r2SCAN+rVV10 gives sodium trifluoroberyllate (space group #62) a density of 2.51 g/cm³, an energy above competing phases of 48 meV/atom and a cohesive energy of 4.84 eV/atom.
DFT-PBE predicts that Mo5Ni4As4 (space group #87) (non-spin-polarized) has a shear modulus of 59 GPa and a Young's modulus of 162 GPa.
DFT-HSE06 gives PbMgBr4 (space group #13) a computed least direct gap of 4.08 eV.
r2SCAN+rVV10 predicts that BaLuCuTe3 (space group #63) has a density of 6.99 g/cm³, an energy above competing phases of -33 meV/atom and a cohesive energy of 4.50 eV/atom.
r2SCAN+rVV10 gives Li11Bi2I5 (space group R3m) a volume of 27.9 Å³/atom.
DFT-PBE gives LuPdGa (space group #189) a volume of 19.1 Å³/atom.
DFT-HSE06 gives cobalt(I) chloride (space group #225) a computed least direct gap of 2.72 eV.
DFT-r2SCAN predicts that Li2NiCu2Zn (space group #12) has a volume of 13.4 Å³/atom.
DFT-r2SCAN predicts that ScNiC2 (space group #38) has an energy of formation of -0.39 eV/atom.
G0W0 with spin-orbit coupling predicts that ordered TlBr0.5Cl0.5 (space group #166) has a computed band gap of 3.68 eV.
DFT-r2SCAN gives ThP2 (space group #129) an energy of formation of -1.17 eV/atom.
r2SCAN+U predicts that RbCoO2 (space group P21/c) has a largest altermagnetic splitting of 0.11 eV, a mean altermagnetic splitting of 0.021 eV and a lead of the best altermagnetic order over the best other of -0.1 meV per magnetic atom.
DFT-PBE predicts that Ag2BaSnS4 (space group I222) has a density of 4.76 g/cm³, an energy above competing phases of -43 meV/atom and a cohesive energy of 3.58 eV/atom. Experimentally, it has a density of 4.99 g/cm³ (orthorhombic, single crystal, X-ray density).
DFT-r2SCAN predicts that lanthanum chloride molybdate (space group #7) has a density of 4.93 g/cm³, an energy above competing phases of -36 meV/atom and a cohesive energy of 5.96 eV/atom.
DFT-HSE06 predicts that BaAg2SiSe4 (space group #121) has a net moment of 0.00 μB/atom.
DFT-r2SCAN gives YNi2B2 (space group #15) a volume of 12.0 Å³/atom.
DFT-PBE gives MgNb3Ni2B4 (space group #47) a net moment of 0.00 μB/atom.
DFT-PBE predicts that Li2La2Co15 (space group #166) has an energy of formation of -0.01 eV/atom.
r2SCAN+rVV10 predicts that Cs2LiCoCl6 (space group #164) has a net moment of 0.00 μB/atom.
DFT-r2SCAN gives SrCa2SnS4 (space group #8) an energy of formation of -1.94 eV/atom.
DFT-r2SCAN predicts that CsCd2Br5 (space group #157) has an energy of formation of -1.28 eV/atom.
r2SCAN+U predicts that CrTiCl2F4 (space group #15) has an energy of formation of -2.78 eV/atom.
DFT-r2SCAN predicts that Na2MnH2O (space group #9) has a largest altermagnetic splitting of 0.53 eV, a mean altermagnetic splitting of 0.111 eV and a lead of the best altermagnetic order over the best other of 13.7 meV per magnetic atom.
r2SCAN+rVV10 gives TaVBr6 (space group P-31m) a largest atomic moment of 2.29 μB, a magnetisation of 0.00 T and a lead of parallel spins over the best other order of -1 meV per magnetic atom.